crystal & symmetry & case & theory & result & experiment \\
\hline
HfTiC2 & P4/mmm & - & DFT (LDA) & density of states within about 0.2 eV of the Fermi energy 0.150 states/eV per atom & - \\
LiCu3 & Pmm2 & - & HISS & density of states within about 0.2 eV of the Fermi energy 0.212 states/eV per atom & - \\
TiMoS3Se & P3m1 & +0.75% uniaxial strain along [11-20] & HSE06+D3(BJ) & density of states within about 0.2 eV of the Fermi energy 0.178 states/eV per atom; E$_{strained}$ − E$_{unstrained}$ 0.568 meV atom⁻¹; uniaxial stress (tension positive) 1.357 GPa & - \\
AlB2-type ZrB2 & P6/mmm & - & HSE12+SOC & density of states within about 0.2 eV of the Fermi energy 0.077 states/eV per atom & - \\
Pt$_{3}$Ti & I4/mmm & - & DFT (LDA) & density of states within about 0.2 eV of the Fermi energy 0.595 states/eV per atom; average Fermi velocity 3.330 10⁵ m/s & - \\
NiV$_{4}$Zn & P4/mmm & - & DFT-HSE06 & density of states within about 0.2 eV of the Fermi energy 0.637 states/eV per atom & - \\
GaInAs2 & R-3m & - & SOGGA & density of states within about 0.2 eV of the Fermi energy 0.524 states/eV per atom; average Fermi velocity 8.124 10⁵ m/s; ħω_p (directional average) 7.784 eV; free-carrier plasma energy in the ab plane 7.790 eV; Drude plasma energy ħω_p along the c axis 7.772 eV; mean ρ$_{0}$ × λ over crystal directions 7.915 10⁻¹⁶ Ω m² & - \\
GeSi$_{4}$Sn$_{3}$ & P2 & - & BEEF-vdW & density of states within about 0.2 eV of the Fermi energy 0.032 states/eV per atom & - \\
FeIn & P4/mmm & - & PBEsol+SOC & density of states within about 0.2 eV of the Fermi energy 1.281 states/eV per atom; largest single-site spin moment (m$_{max}$) 2.110 μ_B; maximum absolute local orbital moment 0.104 μ_B & - \\
AuIn$_{4}$Pd$_{2}$ & C2/m & - & mBEEF & density of states within about 0.2 eV of the Fermi energy 0.388 states/eV per atom & - \\
AlPd$_{7}$ & Fm$\bar{3}$m & - & DFT-r2SCAN & density of states within about 0.2 eV of the Fermi energy 1.269 states/eV per atom & - \\
Fe$_{2}$Ge$_{2}$La & I4/mmm & +1.6% uniaxial strain along [100] & DFT-HSE06 & density of states within about 0.2 eV of the Fermi energy 0.323 states/eV per atom; E$_{strained}$ − E$_{unstrained}$ 3.073 meV atom⁻¹; uniaxial stress (tension positive) 3.645 GPa & - \\
TiRhAu & C2/c & - & DFT-PBEsol & density of states within about 0.2 eV of the Fermi energy 0.507 states/eV per atom; arithmetic mean of the Voigt and Reuss shear moduli 54.15 GPa; Hill Young's modulus E$_{H}$ 149.0 GPa; ν$_{VRH}$ 0.376; polycrystalline longitudinal sound velocity 4.645 km s⁻¹; v$_{t}$ (polycrystal) 2.070 km s⁻¹ & - \\
V5Pd & Cmmm & at 4.5 GPa & DFT-r2SCAN & density of states within about 0.2 eV of the Fermi energy 0.831 states/eV per atom & - \\
W2RuPt & I4/mmm & - & DFT-HSE06 & density of states within about 0.2 eV of the Fermi energy 0.328 states/eV per atom; average Fermi velocity 8.883 10⁵ m/s & - \\
BaGa$_{2}$In$_{2}$ & I4/mmm & - & r2SCAN+SOC & density of states within about 0.2 eV of the Fermi energy 0.214 states/eV per atom & - \\
RuTa$_{3}$ & Cmcm & - & DFT-PBEsol & density of states within about 0.2 eV of the Fermi energy 0.488 states/eV per atom & - \\
GaN$_{4}$Sb$_{3}$ & P3m1 & - & HISS & density of states within about 0.2 eV of the Fermi energy 0.259 states/eV per atom & - \\
zirconium(III) nitride & P6$_{3}$/mmc & - & DFT-r2SCAN & density of states within about 0.2 eV of the Fermi energy 0.270 states/eV per atom; average Fermi velocity 4.861 10⁵ m/s; arithmetic mean of the Voigt and Reuss shear moduli 152.9 GPa; Hill Young's modulus E$_{H}$ 383.3 GPa; elastic stiffness constant C$_{11}$ 501.8 GPa; elastic stiffness constant C$_{12}$ 147.4 GPa & ZrN (NaCl type, Fm-3m): shear modulus 159 GPa; ZrN (fcc, Fm-3m): Young's modulus 510 GPa \\
Ni$_{2}$Ti$_{3}$W & P4/mmm & on the lattice of Ti3WIr2 & TM & density of states within about 0.2 eV of the Fermi energy 1.198 states/eV per atom & - \\
HfOZr$_{2}$ & Cmmm & - & DFT-PBEsol & density of states within about 0.2 eV of the Fermi energy 0.423 states/eV per atom; average Fermi velocity 4.365 10⁵ m/s; arithmetic mean of the Voigt and Reuss shear moduli 78.96 GPa; Hill Young's modulus E$_{H}$ 199.5 GPa; ħω_p (directional average) 3.923 eV; mean ρ$_{0}$ × λ over crystal directions 16.82 10⁻¹⁶ Ω m² & - \\
Mo$_{2}$Nb & Cmcm & at 4 GPa & TPSS & density of states within about 0.2 eV of the Fermi energy 0.509 states/eV per atom & - \\
RhRu$_{6}$Ti & Fm$\bar{3}$m & - & MS-B86bl & density of states within about 0.2 eV of the Fermi energy 0.963 states/eV per atom & - \\
FeB-type hafnium monosilicide & Pnma & - & DFT-PBEsol & density of states within about 0.2 eV of the Fermi energy 0.221 states/eV per atom & - \\